Calculated properties

reaction GeH(GeH$_3$)(OH)-GeH$_3$ + HF$_2$⁻ (Ge-Ge cleavage, aqueous, Ge cluster model), adduct-free direct pathway, 1 M etchant, 3 added explicit waters by ωB97M-V/C-PCM//B3LYP-D4 (remark: this method missed its lab check) -> G(reactant complex) − G(separated reactants) at 25 °C 25.8 kJ/mol, Gibbs energy at 25 °C of transition state 1 (Ge–F formation with Ge–Ge scission) with respect to the infinitely separated reactants 114.6 kJ/mol, Gibbs free energy of the intermediate (bond cleaved, new group on the central atom) relative to the separated reactants at 25 °C 110.5 kJ/mol, Gibbs energy ΔG at 25 °C of transition state 2 (2 hydrogen transfers) referenced to infinitely separated reactants 121.1 kJ/mol, G$_{rel}$ of the product complex (25 °C, reference: infinitely separated reactants) 6.0 kJ/mol
the aqueous oxidation of the Si-Si bond of Si(SiH3)2(OH)-SiH3 (a cluster model of silicon) by HO2⁻, 6 further explicit waters, etchant at 1 mol/L, multistep oxidation by ωB97M-V/C-PCM//B3LYP-D4 (remark: this method missed its lab check) -> G(reactant complex) − G(separated reactants) at 25 °C -17.3 kJ/mol, ΔG of TS1 for Si-O bond formation at 25 °C with respect to the separate reactants 16.3 kJ/mol, relative Gibbs energy of the intermediate adduct (25 °C, separated reactants taken as zero) -2.3 kJ/mol, ΔG‡ of TS2 for Si–O formation with Si–Si cleavage, O–O cleavage and H transfer at 25 °C, measured from the separated reactants 8.3 kJ/mol, G$_{rel}$ of the product complex (25 °C, reference: infinitely separated reactants) -529.3 kJ/mol
F⁻ attack on a Si(OSiH$_3$)$_2$(OCH$_3$)-OSiH$_3$ cluster representing SiO$_2$ with Si–O bond rupture in aqueous medium, associative attack at 1 molar etchant, with 3 more water molecules included explicitly by r2SCAN-D4/SMD//B3LYP-D4 (remark: this method missed its lab check) -> G(reactant complex) − G(separated reactants) at 25 °C 34.9 kJ/mol, relative Gibbs energy of the intermediate adduct (25 °C, separated reactants taken as zero) 18.4 kJ/mol, Gibbs free energy change ΔG on going from the separated reactants to the second TS (Si–O scission) at 25 °C 74.1 kJ/mol, G$_{rel}$ of the product complex (25 °C, reference: infinitely separated reactants) 22.9 kJ/mol
Si–O bond-breaking reaction of the NH$_2$O⁻ anion with the silylated oxide or low-κ film model cluster Si(CH$_3$)$_3$-OSi(OH)$_3$ in water, associative attack at 1 molar etchant, with 3 more water molecules included explicitly by ωB97M-V/SMD//B3LYP-D4 (remark: this method missed its lab check) -> G(reactant complex) − G(separated reactants) at 25 °C -25.3 kJ/mol, ΔG of TS1 for Si-O bond formation at 25 °C with respect to the separate reactants 65.5 kJ/mol, relative Gibbs energy of the intermediate adduct (25 °C, separated reactants taken as zero) 40.4 kJ/mol, Gibbs free energy change ΔG on going from the separated reactants to the second TS (Si–O scission) at 25 °C 54.9 kJ/mol, G$_{rel}$ of the product complex (25 °C, reference: infinitely separated reactants) 9.1 kJ/mol
reaction Si(CH$_3$)$_3$-OSi(CH$_3$)$_3$ + H2O (Si–O cleavage, aq), direct pathway with no adduct intermediate, in pure water, 3 extra water molecules treated explicitly by PBE0-D3(BJ)/SMD//B3LYP-D4 (remark: this method missed its lab check) -> G(reactant complex) − G(separated reactants) at 25 °C 19.2 kJ/mol, Gibbs energy of activation Δ‡G at 25 °C referenced to the separated reactants (Si–O bond making and breaking, 4 hydrogen transfers) 160.6 kJ/mol, G$_{rel}$ of the product complex (25 °C, reference: infinitely separated reactants) 24.9 kJ/mol
reaction of the MoO$_3$ model cluster MoO$_2$(OH)-OMoO$_2$OH with HF$_2$⁻ and NH$_4$⁺ in water that breaks the Mo–O bond, 3 extra explicit H2O, [preassociated etchant] = 1 M, via initial coordination of the entering group to the metal by ωB97M-V/SMD//B3LYP-D4 (remark: this method missed its lab check; includes the metal's uptake of water; the metal may hold too few waters; forms with a further bridge, which can be much lower, were left out) -> G(reactant complex) − G(separated reactants) at 25 °C 6.4 kJ/mol, Gibbs free energy difference ΔG at 25 °C of transition state 1 (Mo-F formation accompanied by H transfer) with respect to the sum of the isolated reactants 17.2 kJ/mol, ΔG(separated reactants → intermediate) at 25 °C, with the bond still intact and a new ligand other than water on the metal -1.1 kJ/mol, G$_{rel}$ of the product complex (25 °C, reference: infinitely separated reactants) 13.6 kJ/mol
reaction in which H$_2$O$_2$ in water oxidizes the silicon–germanium bond of the SiGe model cluster Si(OH)$_3$-GeH$_3$, multistep oxidation in 1 M etchant with 3 extra explicit solvent waters by r2SCAN-D4/SMD//B3LYP-D4 (remark: this method missed its lab check) -> G(reactant complex) − G(separated reactants) at 25 °C 16.4 kJ/mol, relative Gibbs energy of the intermediate adduct (25 °C, separated reactants taken as zero) 54.3 kJ/mol, Gibbs energy of the second transition state relative to the separated reactants (Ge-O forms, Si-Ge breaks, O-O breaks and 2 H transfers, 25 °C) 47.7 kJ/mol, G$_{rel}$ of the product complex (25 °C, reference: infinitely separated reactants) -452.3 kJ/mol
the aqueous oxidation of the Si-Ge bond of Si(GeH3)(OH)2-GeH3 (a cluster model of SiGe) by H2O2 with F⁻, 3 further explicit waters, etchant at 1 mol/L, its parts already together, multistep oxidation by ωB97M-V/SMD//B3LYP-D4 (remark: this method missed its lab check) -> G(reactant complex) − G(separated reactants) at 25 °C 7.1 kJ/mol, ΔG of TS1 for Si-F bond formation at 25 °C with respect to the separate reactants 28.5 kJ/mol, Gibbs energy change from the separated reactants to the first intermediate (adduct) at 25 °C 17.1 kJ/mol, second-intermediate free energy referenced to the free reactants (bond broken, entering group bonded to the centre, 25 °C) -1.7 kJ/mol, Gibbs energy of the third transition state relative to the separated reactants (Ge-O forms, O-O breaks and 2 H transfers, 25 °C) 49.2 kJ/mol, G$_{rel}$ of the product complex (25 °C, reference: infinitely separated reactants) -456.4 kJ/mol
Si–N bond cleavage by HF together with H$_3$O⁺ in the silicon nitride cluster model Si(NHSiH$_3$)$_3$-NH$_2$ in aqueous solution, microsolvated by 3 additional H2O, c(preassociated etchant) = 1 mol/L, associative path by PBE0-D3(BJ)/SMD//B3LYP-D4 (remark: this method missed its lab check) -> G(reactant complex) − G(separated reactants) at 25 °C -34.3 kJ/mol, Gibbs free energy of the first transition state (Si-F bond formation and 2 H transfers) relative to the separated reactants at 25 °C -1.1 kJ/mol, Gibbs energy change from the separated reactants to the first intermediate (adduct) at 25 °C -50.6 kJ/mol, ΔG(separated reactants → TS2) at 25 °C (H transfer) -50.5 kJ/mol, Gibbs free energy of the second intermediate (adduct) relative to the separated reactants at 25 °C -68.7 kJ/mol, Gibbs free energy change from the isolated reactants to transition state 3 (silicon–nitrogen bond scission) at 25 °C -27.4 kJ/mol
reaction Ge(GeH$_3$)$_2$(OH)-GeH$_3$ + HF$_2$⁻ (Ge-Ge cleavage, aqueous, Ge cluster model), adduct-free direct pathway, 1 M etchant, 3 added explicit waters by PBE0-D3(BJ)/SMD//B3LYP-D4 (remark: this method missed its lab check) -> G(reactant complex) − G(separated reactants) at 25 °C 19.3 kJ/mol, Gibbs energy at 25 °C of transition state 1 (Ge–F formation with Ge–Ge scission) with respect to the infinitely separated reactants 123.2 kJ/mol, Gibbs free energy of the intermediate (bond cleaved, new group on the central atom) relative to the separated reactants at 25 °C 119.6 kJ/mol, Gibbs energy ΔG at 25 °C of transition state 2 (3 hydrogen transfers) referenced to infinitely separated reactants 133.2 kJ/mol, G$_{rel}$ of the product complex (25 °C, reference: infinitely separated reactants) 32.7 kJ/mol
neutral Ge–S bond hydrolysis in GeH$_2$(OH)–SGeH$_3$ (GeS$_2$ cluster model) in water, associative mechanism, in pure water, 3 extra water molecules treated explicitly by ωB97M-V/SMD//B3LYP-D4 (remark: this method missed its lab check) -> G(reactant complex) − G(separated reactants) at 25 °C 17.9 kJ/mol, Gibbs free energy of the first transition state (Ge-O bond formation and 3 H transfers) relative to the separated reactants at 25 °C 94.2 kJ/mol, relative Gibbs energy of the intermediate adduct (25 °C, separated reactants taken as zero) 91.3 kJ/mol, G$_{rel}$ of the product complex (25 °C, reference: infinitely separated reactants) 38.4 kJ/mol
Si-O scission by HF with HCl (aqueous, SiO$_2$ modeled as the cluster Si(OSiH$_3$)(OH)$_2$-OSiH$_3$), microsolvated by 3 additional H2O, c(preassociated etchant) = 1 mol/L, associative path by ωB97M-V/C-PCM//B3LYP-D4 (remark: this method missed its lab check) -> G(reactant complex) − G(separated reactants) at 25 °C 16.6 kJ/mol, Gibbs free energy of the first transition state (Si-F bond formation and 3 H transfers) relative to the separated reactants at 25 °C 62.7 kJ/mol, Gibbs energy change from the separated reactants to the first intermediate (adduct) at 25 °C 23.6 kJ/mol, Gibbs free energy of the second intermediate (adduct) relative to the separated reactants at 25 °C 33.7 kJ/mol, Gibbs free energy of the third intermediate (adduct) relative to the separated reactants at 25 °C 31.6 kJ/mol, Gibbs free energy of the fourth transition state (Si-O bond cleavage) relative to the separated reactants at 25 °C 32.0 kJ/mol
Si-C bond-breaking step in wet etching of low-k SiCOH (modeled by the Si(OSiH$_3$)(OH)$_2$-CH$_3$ cluster) by aqueous HF$_2$⁻, associative attack at 1 molar etchant, with 3 more water molecules included explicitly by LC-ωPBE-D3(BJ)/SMD//B3LYP-D4 (remark: this method missed its lab check) -> G(reactant complex) − G(separated reactants) at 25 °C 18.1 kJ/mol, Gibbs free energy difference ΔG at 25 °C of transition state 1 (Si-F formation accompanied by H transfer) with respect to the sum of the isolated reactants 100.8 kJ/mol, relative Gibbs energy of the intermediate adduct (25 °C, separated reactants taken as zero) 53.1 kJ/mol, ΔG of TS2 vs. separated reactants (Si–C cleavage + H transfer, 25 °C) 159.6 kJ/mol, G$_{rel}$ of the product complex (25 °C, reference: infinitely separated reactants) -77.5 kJ/mol
Si-O bond-breaking step in wet etching of low-k SiCOH (modeled by the Si(CH$_3$)(OH)$_2$-OH cluster) by aqueous HF$_2$⁻, associative attack at 1 molar etchant, with 3 more water molecules included explicitly by ωB97M-V/SMD//B3LYP-D4 (remark: this method missed its lab check) -> G(reactant complex) − G(separated reactants) at 25 °C 9.4 kJ/mol, Gibbs free energy difference ΔG at 25 °C of transition state 1 (Si-F formation accompanied by H transfer) with respect to the sum of the isolated reactants 63.6 kJ/mol, Gibbs energy change from the separated reactants to the first intermediate (adduct) at 25 °C 42.9 kJ/mol, Gibbs energy ΔG at 25 °C of transition state 2 (2 hydrogen transfers) referenced to infinitely separated reactants 54.4 kJ/mol, Gibbs free energy of the second intermediate (adduct) relative to the separated reactants at 25 °C 39.5 kJ/mol, Gibbs free energy of the third intermediate (adduct) relative to the separated reactants at 25 °C 37.0 kJ/mol
the aqueous cleavage of the Si-N bond of Si(OH)3-NHSiH3 (a cluster model of silicon nitride) by NH2O⁻, 3 further explicit waters, etchant at 1 mol/L, associative path by ωB97M-V/C-PCM//B3LYP-D4 (remark: this method missed its lab check) -> G(reactant complex) − G(separated reactants) at 25 °C -28.4 kJ/mol, ΔG of TS1 for Si-O bond formation at 25 °C with respect to the separate reactants 14.2 kJ/mol, Gibbs energy change from the separated reactants to the first intermediate (adduct) at 25 °C -11.2 kJ/mol, ΔG(separated reactants → TS2) at 25 °C (H transfer) 31.9 kJ/mol, Gibbs free energy of the second intermediate (adduct) relative to the separated reactants at 25 °C 25.3 kJ/mol, G$_{rel}$ of the product complex (25 °C, reference: infinitely separated reactants) -38.8 kJ/mol
reaction of F⁻ with the SiH(SiH$_3$)$_2$–Cl cluster model of halogen-etched Si that breaks the Si–Cl bond in water, associative attack at 1 molar etchant, with 3 more water molecules included explicitly by PBE0-D3(BJ)/SMD//B3LYP-D4 (remark: this method missed its lab check) -> G(reactant complex) − G(separated reactants) at 25 °C 38.5 kJ/mol, relative Gibbs energy of the intermediate adduct (25 °C, separated reactants taken as zero) -20.5 kJ/mol, G$_{rel}$ of the product complex (25 °C, reference: infinitely separated reactants) -26.2 kJ/mol
reaction in which Br$_2$ in water oxidizes the gallium–phosphorus bond of the GaP model cluster GaCl$_2$(H$_2$O)-PH$_2$, multistep oxidation in 1 M etchant with 3 extra explicit solvent waters by r2SCAN-D4/SMD//B3LYP-D4 (remark: this method missed its lab check; includes the metal's uptake of water; the metal may hold too few waters) -> G(reactant complex) − G(separated reactants) at 25 °C -9.2 kJ/mol, Gibbs energy of the first transition state relative to the separated reactants (P-Br forms and Br-Br breaks, 25 °C) 4.4 kJ/mol, Gibbs energy of the intermediate relative to the separated reactants (with the bond whole and no new group other than water on the metal after the oxidant has split, 25 °C) -149.7 kJ/mol, G$_{rel}$ of the product complex (25 °C, reference: infinitely separated reactants) -240.8 kJ/mol
aqueous Si–N cleavage of the SiF$_3$-NHSiH$_3$ cluster model of SiN_x with water as the reactant and H$_3$PO$_4$ as the promoter, associative attack at 1 molar etchant, with 3 more water molecules included explicitly by PBE0-D3(BJ)/SMD//B3LYP-D4 (remark: this method missed its lab check) -> G(reactant complex) − G(separated reactants) at 25 °C 14.5 kJ/mol, Gibbs energy change from the separated reactants to the first intermediate (adduct) at 25 °C 9.0 kJ/mol, Gibbs energy ΔG at 25 °C of transition state 2 (2 hydrogen transfers) referenced to infinitely separated reactants 27.1 kJ/mol, Gibbs free energy of the second intermediate (adduct) relative to the separated reactants at 25 °C -16.7 kJ/mol, free energy of the Si–O bond-forming transition state TS3 relative to the isolated reactants at 25 °C 6.5 kJ/mol, Gibbs free energy of the third intermediate (adduct) relative to the separated reactants at 25 °C -21.6 kJ/mol
cleavage of the Si–F bond by water, assisted by HF, in the Si(SiH$_3$)$_3$–F cluster model of halogen-etched silicon in aqueous solution, associative attack at 1 molar etchant, with 3 more water molecules included explicitly by PBE0-D3(BJ)/SMD//B3LYP-D4 (remark: this method missed its lab check) -> G(reactant complex) − G(separated reactants) at 25 °C 30.5 kJ/mol, relative Gibbs energy of the intermediate adduct (25 °C, separated reactants taken as zero) 54.9 kJ/mol, free energy of the second transition state (Si–F bond breaking and hydrogen transfer) with respect to the isolated reactants at 25 °C 72.1 kJ/mol, G$_{rel}$ of the product complex (25 °C, reference: infinitely separated reactants) 35.6 kJ/mol
aqueous cleavage of the B-O bond of [B(OH)F2-OSiH3]⁻ (a cluster model of borosilicate glass) by HF, microsolvated by 3 additional H2O, c(etchant) = 1 mol/L, dissociative path by LC-ωPBE-D3(BJ)/SMD//B3LYP-D4 (remark: this method missed its lab check) -> G(reactant complex) − G(separated reactants) at 25 °C 16.2 kJ/mol, Gibbs energy of the first transition state relative to the separated reactants (B-O breaks and H transfer, 25 °C) 78.4 kJ/mol, Gibbs free energy of the intermediate (bond cleaved, nothing in its place) relative to the separated reactants at 25 °C 72.5 kJ/mol, G$_{rel}$ of the product complex (25 °C, reference: infinitely separated reactants) 6.0 kJ/mol
the aqueous cleavage of the Nb-O bond of NbO(OH)2-ONbO(OH)2 (a cluster model of Nb2O5) by HF, 3 further explicit waters, etchant at 1 mol/L, a path on which the metal first binds the new group by PBE0-D3(BJ)/SMD//B3LYP-D4 (remark: this method missed its lab check; includes the metal's uptake of water; the metal may hold too few waters; forms with a further bridge, which can be much lower, were left out) -> G(reactant complex) − G(separated reactants) at 25 °C 8.8 kJ/mol, Gibbs free energy of the first transition state (Nb-F bond formation and 2 H transfers) relative to the separated reactants at 25 °C 31.3 kJ/mol, ΔG(separated reactants → intermediate) at 25 °C, with the bond still intact and a new ligand other than water on the metal -18.4 kJ/mol, G$_{rel}$ of the product complex (25 °C, reference: infinitely separated reactants) -7.5 kJ/mol
Si–N bond cleavage by aqueous H$_2$F$_3$⁻ in the silicon nitride cluster model Si(NH$_2$)$_3$-NHSiH$_3$, associative attack at 1 molar etchant, with 3 more water molecules included explicitly by LC-ωPBE-D3(BJ)/SMD//B3LYP-D4 (remark: this method missed its lab check) -> G(reactant complex) − G(separated reactants) at 25 °C -4.8 kJ/mol, ΔG of TS1 for Si-F bond formation at 25 °C with respect to the separate reactants 17.9 kJ/mol, Gibbs energy change from the separated reactants to the first intermediate (adduct) at 25 °C -43.3 kJ/mol, Gibbs energy ΔG at 25 °C of transition state 2 (2 hydrogen transfers) referenced to infinitely separated reactants -6.3 kJ/mol, Gibbs free energy of the second intermediate (adduct) relative to the separated reactants at 25 °C -32.7 kJ/mol, Gibbs free energy change from the isolated reactants to transition state 3 (silicon–nitrogen bond scission) at 25 °C -4.1 kJ/mol
the aqueous cleavage of the Sn-O bond of Sn(OH)3-OSn(OH)3 (a cluster model of SnO2) by H2SO4, 3 further explicit waters, etchant at 1 mol/L, its parts already together, a path on which the metal first binds the new group by r2SCAN-D4/SMD//B3LYP-D4 (remark: this method missed its lab check; includes the metal's uptake of water; the metal may hold too few waters; forms with a further bridge, which can be much lower, were left out) -> G(reactant complex) − G(separated reactants) at 25 °C -109.5 kJ/mol, ΔG of TS1 for Sn-O bond formation at 25 °C with respect to the separate reactants -87.6 kJ/mol, G$_{rel}$ of the 1st intermediate (intact bond, new metal-bound group other than H2O, T = 25 °C, referenced to separated reactants) -146.4 kJ/mol, ΔG(IM2) relative to isolated reactants (bond unbroken, new metal-bound group other than H₂O, T = 25 °C) -98.1 kJ/mol, Gibbs free energy change from the isolated reactants to transition state 3 (tin–oxygen bond scission) at 25 °C -93.2 kJ/mol, G$_{rel}$ of the product complex (25 °C, reference: infinitely separated reactants) -99.1 kJ/mol
the aqueous cleavage of the Ge-O bond of Ge(OGeH3)(OH)2-OGeH3 (a cluster model of GeO2) by HF, 3 further explicit waters, etchant at 1 mol/L, associative path by PBE0-D3(BJ)/SMD//B3LYP-D4 (remark: this method missed its lab check) -> G(reactant complex) − G(separated reactants) at 25 °C 7.3 kJ/mol, Gibbs free energy of the first transition state (Ge-F bond formation and 2 H transfers) relative to the separated reactants at 25 °C 43.1 kJ/mol, Gibbs energy change from the separated reactants to the first intermediate (adduct) at 25 °C 20.2 kJ/mol, ΔG(separated reactants → TS2) at 25 °C (H transfer) 25.1 kJ/mol, Gibbs free energy of the second intermediate (adduct) relative to the separated reactants at 25 °C 12.9 kJ/mol, Gibbs free energy change from the isolated reactants to transition state 3 (germanium–oxygen bond scission) at 25 °C 29.8 kJ/mol
aqueous cleavage of the Ge-Si bond of GeH2-Si on an edge of a ten-atom cage cut from silicon and capped with H, as on a (100) face, with Si elsewhere (a cluster model of SiGe) by HF, adduct-free direct pathway, 1 M etchant, 3 added explicit waters by ωB97M-V/SMD//B3LYP-D4 (remark: this method missed its lab check) -> G(reactant complex) − G(separated reactants) at 25 °C 27.9 kJ/mol, G$_{rel}$ of the TS (Ge–F formation + Ge–Si scission + 4 H transfers, 25 °C, zero at isolated reactants) 175.9 kJ/mol, G$_{rel}$ of the product complex (25 °C, reference: infinitely separated reactants) 36.3 kJ/mol
hydrolytic scission of the Si–N linkage of Si(NH$_2$)$_3$-N(SiH$_3$)$_2$, a molecular model of silicon nitride, facilitated by F⁻ in aqueous medium, associative attack at 1 molar etchant, with 3 more water molecules included explicitly by LC-ωPBE-D3(BJ)/SMD//B3LYP-D4 (remark: this method missed its lab check) -> G(reactant complex) − G(separated reactants) at 25 °C 27.1 kJ/mol, Gibbs free energy of the first transition state (Si-O bond formation and 2 H transfers) relative to the separated reactants at 25 °C 87.2 kJ/mol, relative Gibbs energy of the intermediate adduct (25 °C, separated reactants taken as zero) 10.2 kJ/mol, G$_{rel}$ of the second TS (Si–N bond rupture with 2 H transfers, 25 °C, isolated reactants = 0) 86.2 kJ/mol, G$_{rel}$ of the product complex (25 °C, reference: infinitely separated reactants) -14.2 kJ/mol
Ge-S bond breaking by OH⁻(aq) in GeS$_2$ modeled as a GeH$_2$(OH)-SGeH$_3$ cluster, associative attack at 1 molar etchant, with 3 more water molecules included explicitly by ωB97M-V/C-PCM//B3LYP-D4 (remark: this method missed its lab check) -> G(reactant complex) − G(separated reactants) at 25 °C 0.6 kJ/mol, Gibbs free energy difference ΔG at 25 °C of transition state 1 (Ge-O formation accompanied by H transfer) with respect to the sum of the isolated reactants 29.3 kJ/mol, relative Gibbs energy of the intermediate adduct (25 °C, separated reactants taken as zero) -7.0 kJ/mol, G$_{rel}$ of the product complex (25 °C, reference: infinitely separated reactants) -22.3 kJ/mol
HO$_2$⁻-induced Si–O scission in SiF$_3$-OSiH$_3$ (a cluster mimicking SiO$_2$) in aqueous medium via a pathway that preserves the reagent's O–O bond, associative attack at 1 molar etchant, with 3 more water molecules included explicitly by ωB97M-V/C-PCM//B3LYP-D4 (remark: this method missed its lab check) -> G(reactant complex) − G(separated reactants) at 25 °C 27.5 kJ/mol, Gibbs energy change from the separated reactants to the first intermediate (adduct) at 25 °C -62.3 kJ/mol, Gibbs energy of the Si–O bond-forming transition state (TS2) at 25 °C measured from the reactants at infinite separation -43.2 kJ/mol, Gibbs free energy of the second intermediate (adduct) relative to the separated reactants at 25 °C -51.9 kJ/mol, ΔG(separated reactants → TS3) at 25 °C with 3 H transfers in TS3 -18.5 kJ/mol, Gibbs free energy of the third intermediate (adduct) relative to the separated reactants at 25 °C -56.4 kJ/mol
oxidative attack of aqueous HO$_2$⁻ on the Si–Ge bond of the SiH(GeH$_3$)(OH)–GeH$_3$ cluster model of SiGe, multistep oxidation in 1 M etchant with 3 extra explicit solvent waters by ωB97M-V/SMD//B3LYP-D4 (remark: this method missed its lab check) -> G(reactant complex) − G(separated reactants) at 25 °C -13.7 kJ/mol, ΔG of TS1 for Si-O bond formation at 25 °C with respect to the separate reactants 18.9 kJ/mol, relative Gibbs energy of the intermediate adduct (25 °C, separated reactants taken as zero) -4.4 kJ/mol, Gibbs energy at 25 °C of the 2nd TS (forming bond Ge–O, breaking bonds Si–Ge and O–O, one hydrogen transfer) minus that of the separated reactants 15.5 kJ/mol, G$_{rel}$ of the product complex (25 °C, reference: infinitely separated reactants) -462.6 kJ/mol
Ge-N bond breaking by aqueous HF etchant on surface-oxidized Ge nitride (surface cluster model Ge(OH)$_3$-NHGe(OH)$_3$), associative attack at 1 molar etchant, with 3 more water molecules included explicitly by PBE0-D3(BJ)/SMD//B3LYP-D4 (remark: this method missed its lab check) -> G(reactant complex) − G(separated reactants) at 25 °C 8.8 kJ/mol, Gibbs free energy difference ΔG at 25 °C of transition state 1 (Ge-F formation accompanied by H transfer) with respect to the sum of the isolated reactants 24.6 kJ/mol, Gibbs energy change from the separated reactants to the first intermediate (adduct) at 25 °C 18.5 kJ/mol, ΔG(separated reactants → TS2) at 25 °C (H transfer) 18.5 kJ/mol, Gibbs free energy of the second intermediate (adduct) relative to the separated reactants at 25 °C -19.6 kJ/mol, Gibbs free energy change from the isolated reactants to transition state 3 (germanium–nitrogen bond scission) at 25 °C 1.6 kJ/mol
reaction in which Br$_2$ in water oxidizes the germanium–tellurium bond of the GeTe model cluster GeH$_2$(OH)-TeGeH$_3$, multistep oxidation in 1 M etchant with 3 extra explicit solvent waters by ωB97M-V/C-PCM//B3LYP-D4 (remark: this method missed its lab check) -> G(reactant complex) − G(separated reactants) at 25 °C 54.9 kJ/mol, relative Gibbs energy of the intermediate (bond unbroken, 25 °C, separated reactants = 0) -30.4 kJ/mol, G$_{rel}$ of the product complex (25 °C, reference: infinitely separated reactants) -121.1 kJ/mol
aqueous-phase Si–N bond breaking by H$_2$SO$_4$ in silicon nitride modeled by the Si(NH$_2$)$_3$-NH$_2$ cluster, microsolvated by 3 additional H2O, c(preassociated etchant) = 1 mol/L, associative path by PBE0-D3(BJ)/SMD//B3LYP-D4 (remark: this method missed its lab check) -> G(reactant complex) − G(separated reactants) at 25 °C -57.8 kJ/mol, ΔG of TS1 for Si-O bond formation at 25 °C with respect to the separate reactants -34.9 kJ/mol, relative Gibbs energy of the intermediate adduct (25 °C, separated reactants taken as zero) -104.0 kJ/mol, Gibbs free energy change ΔG on going from the separated reactants to the second TS (Si–N scission) at 25 °C -61.9 kJ/mol, G$_{rel}$ of the product complex (25 °C, reference: infinitely separated reactants) -143.6 kJ/mol